DFT results

| formula | space group | system | theory | result |
|---|---|---|---|---|
| argutite (GeO2) | - | (100) face, film 8.9 angstroms in thickness | DFT-PBEsol | mean NN distance 1.855 Å; distance between the top and bottom atomic planes of the slab 8.593 Å; closest atom–atom distance 1.823 Å |
| C2SiZr | P3m1 | (11-20) face, film 6.6 angstroms in thickness | DFT-PBEsol | mean NN distance 1.934 Å; distance between the top and bottom atomic planes of the slab 5.020 Å; closest atom–atom distance 1.766 Å |
| ordered SnPtSe2.5S1.5 | - | atomically thin sheet | DFT (LDA) | mean NN distance 2.458 Å; thickness d from the bottommost to the topmost atom 3.069 Å; lattice parameter a 7.333 Å; b-axis lattice constant 12.65 Å; S–neighbour distance averaged over the 3 closest atoms 2.443 Å; Se–neighbour distance averaged over the 3 closest atoms 2.600 Å |
| AgBi2BrS3 | P21/m | (010) face, film 4.0 angstroms in thickness | DFT-PBEsol | mean NN distance 2.493 Å; distance between the top and bottom atomic planes of the slab 3.206 Å; closest atom–atom distance 2.382 Å |
| NiSi | - | film, in (010) orientation,, approx. thickness 8 Å, Co instead of the outermost Ni | DFT-PBEsol | mean NN distance 2.285 Å; thickness d from the bottommost to the topmost atom 6.385 Å; separation between a replacement atom and the closest atom in the rest of the thin film 2.229 Å |
| I2Pb | P42/mnm | (001) face, film 9.5 angstroms in thickness | DFT-PBEsol | mean NN distance 3.011 Å; distance between the top and bottom atomic planes of the slab 7.400 Å; closest atom–atom distance 2.991 Å |
| CN2Nb2Ti | I4mm | (110) face, film 8.8 angstroms in thickness | DFT-PBE | mean NN distance 2.119 Å; distance between the top and bottom atomic planes of the slab 6.887 Å; closest atom–atom distance 2.021 Å |
| Mg5SSe3Te | Imm2 | (100) surface, 6.4 Å film | DFT-PBE | mean NN distance 2.532 Å; distance between the top and bottom atomic planes of the slab 4.965 Å; closest atom–atom distance 2.418 Å |
| InN6Sc5 | C2/m | (100) face, film 6.8 angstroms in thickness | DFT-r2SCAN | mean NN distance 2.224 Å; distance between the top and bottom atomic planes of the slab 4.598 Å; closest atom–atom distance 2.203 Å |
| Cd2Pb3Te5 | C2/m | (100) face, film 12.8 angstroms in thickness | DFT-PBEsol | mean NN distance 2.909 Å; distance between the top and bottom atomic planes of the slab 11.94 Å; closest atom–atom distance 2.731 Å |
| La3LuO6 | P3m1 | (11-20) face, film 5.8 angstroms in thickness | DFT-PBE | mean NN distance 2.211 Å; distance between the top and bottom atomic planes of the slab 4.460 Å; closest atom–atom distance 2.010 Å |
| AsCd | Pbca | (010) face, film 11.7 angstroms in thickness | DFT-PBEsol | mean NN distance 2.547 Å; distance between the top and bottom atomic planes of the slab 9.474 Å; closest atom–atom distance 2.453 Å |
| ordered HfSe1.5S0.5 | - | atomically thin sheet | DFT-PBE | mean NN distance 2.628 Å; thickness d from the bottommost to the topmost atom 3.192 Å; lattice parameter a 7.469 Å; Hf–neighbour distance averaged over the 6 closest atoms 2.652 Å |
| CSTi4 | I-4m2 | (100) face, film 6.7 angstroms in thickness | DFT-PBE | mean NN distance 2.127 Å; distance between the top and bottom atomic planes of the slab 5.211 Å; closest atom–atom distance 1.970 Å |
| Ca2CuO2Cl2 | I4/mmm | (100) surface, 3.8 Å film | DFT (LDA) | mean NN distance 2.233 Å; distance between the top and bottom atomic planes of the slab 3.517 Å; closest atom–atom distance 1.893 Å |
| BFe2 | I4/mcm | (101) face, film 6.4 angstroms in thickness | DFT-PBEsol | mean NN distance 2.048 Å; distance between the top and bottom atomic planes of the slab 5.213 Å; closest atom–atom distance 1.967 Å |